First-principles data

ordered InSe0.75S0.25 (Cm), nanosheet, 1 monolayer
functional: r2SCAN+D4
computed minimum direct energy gap: 2.166 eV

β-O5V2, nanosheet, thickness of 2 layers
functional: r²SCAN
remark: doubtful
hole effective mass (harmonic mean over directions): 3.463 m_e

ordered Hf0.5Zr0.5S0.5Se1.5 (P3m1), point defect As_Se (site 1 of 3), 1-in-12 replacement
functional: r2SCAN+rVV10
computed gap between the highest occupied and lowest unoccupied levels: 0.000 eV

ordered Ga0.5Al0.5N (P3m1), (11-20) face, 9.5 Å slab
functional: PET-MAD-S 1.6 (machine-learned potential)
surface energy σ: 2.18 J/m2